When fcc silver is calculated with PBEsol (remark: doubtful), the K_0 is 119 GPa. In the lab, it shows a bulk modulus of 100.7 GPa (300 K). We ran r²SCAN on MgZr2As3Cl (P4/mmm) and found that its K_0 is 86 GPa.